Simulation summary

AgGaTe2 in I-42d
functional: GGA-PBE
lowest optical phonon at the zone centre (negative if imaginary): 31.52 cm⁻¹

SiGe in R-3m, rhombohedral, +0.5% biaxial strain parallel to (0001)
functional: Tersoff (force field)
lowest optical phonon at the zone centre (negative if imaginary): 124.3 cm⁻¹